BaFe<sub>6</sub>O<sub>10</sub> (barium iron oxide) (F23)
functional: r²SCAN+U
formation energy per atom: -1.78 eV/atom

Ga<sub>2</sub>RuOS<sub>2</sub> (Cm)
functional: r²SCAN+rVV10
largest site-resolved magnetic moment: 0.64 μB
magnetisation μ<sub>0M</sub>: 0.00 T
unsigned degree of spin polarisation at E<sub>F</sub>: 0.00 %
FM stabilisation energy against the most favourable competing order: -21 meV per magnetic atom

Sb<sub>5</sub>B<sub>24</sub>O<sub>2</sub>N<sub>22</sub>Br<sub>6</sub>F (P1)
functional: rev-vdW-DF2
crystallographic density D<sub>x</sub>: 3.27 g cm⁻³
signed distance to the hull of all other phases (positive above): 28 meV/atom

K<sub>4</sub>HgP<sub>2</sub> (potassium mercury phosphide) (R-3m)
functional: hybrid DFT (HSE06)
computed minimum direct energy gap: 1.78 eV

ZnBe<sub>2</sub>Se<sub>3</sub> (zinc beryllium selenide) (Cmc2<sub>1</sub>)
functional: r²SCAN+rVV10
net magnetization: 0.00 μB/atom

CuInSn<sub>2</sub>SiN<sub>4</sub> (P2<sub>1</sub>/c)
functional: r²SCAN+rVV10
cell volume per atom: 15.1 A^3/atom

Si<sub>2</sub>B<sub>11</sub>P (Cm), ion: B, by: vacancy, charge: 0, directions: 1
functional: a learned potential (on structures that it relaxed and DFT didn't)
remark: here with no correction for the supercell's size
migration barrier for B by vacancies in a neutral cell along the easiest path, by a learned potential: 3.08 eV

ZnCoFe4O8 (F-43m)
functional: r²SCAN+U
cell volume per atom: 10.8 A^3/atom

La<sub>2</sub>Tc<sub>3</sub>O<sub>9</sub> (lanthanum technetium oxide) (P-3c1)
functional: r²SCANh
net magnetization: 0.00 μB/atom

Sr2CdO2I2 (P21/c), (11-3) surface
functional: r²SCAN+rVV10
specific surface energy: 0.53 J m⁻²

Mn<sub>2</sub>InTiTe<sub>5</sub> (manganese indium titanium telluride) (P3)
functional: r²SCAN+rVV10
remark: the magnetic order is undecided
net magnetization: 0.16 μB/atom

NbMoMn<sub>3</sub>P<sub>5</sub> (niobium molybdenum manganese phosphide) (Pnma)
functional: r²SCAN+rVV10
formation energy per atom: -0.71 eV/atom

magnesium metagermanate (P2<sub>1</sub>/m)
functional: DFT (r2SCAN)
crystallographic density D<sub>x</sub>: 4.01 g cm⁻³
signed distance to the hull of all other phases (positive above): 216 meV/atom
cohesive energy: 4.96 eV/atom
measured: MgGeO3 (ilmenite, R-3): density 4.97 g/cm³

C<sub>42</sub>H<sub>22</sub>O<sub>2</sub>N<sub>6</sub>S<sub>8</sub> (P-1), (010)-oriented surface
functional: r²SCAN+rVV10
specific surface energy: 0.18 J m⁻²

LiInTh<sub>2</sub>N<sub>4</sub> (lithium indium thorium nitride) (Cmmm)
functional: hybrid DFT (HSE06)
computed minimum direct energy gap: 0.90 eV

ZnMn<sub>6</sub>O<sub>7</sub> (zinc manganese oxide) (R3), (10-10)-oriented surface
functional: r²SCAN+U
specific surface energy: 1.33 J m⁻²

Ba2PtSiO6 (P-3m1)
functional: DFT (r2SCAN)
computed minimum direct energy gap: 3.32 eV

CuMn<sub>4</sub>SbTe<sub>3</sub> (Cm)
functional: hybrid DFT (HSE06)
computed band gap: 1.44 eV

NiSnSb2S6 (P21/c)
functional: r²SCAN+rVV10
formation energy per atom: -0.41 eV/atom

Ni<sub>7</sub>Fe<sub>10</sub>O<sub>24</sub> (nickel iron oxide) (C2/m)
functional: DFT (r2SCAN)
cell volume per atom: 10.2 A^3/atom

Na<sub>2</sub>Co(CO<sub>3</sub>)<sub>2</sub> (R-3)
functional: r²SCAN+U
B<sub>0</sub>: 80 GPa

NbV5Au2 (P-4m2)
functional: DFT (r2SCAN)
net magnetization: 0.00 μB/atom

yttrium orthovanadate (Cmc2<sub>1</sub>), (111)-oriented surface
functional: DFT (r2SCAN)
specific surface energy: 0.80 J m⁻²

W<sub>2</sub>RuSi<sub>3</sub> (tungsten ruthenium silicide) (Pma2)
functional: DFT (r2SCAN)
net magnetization: 0.00 μB/atom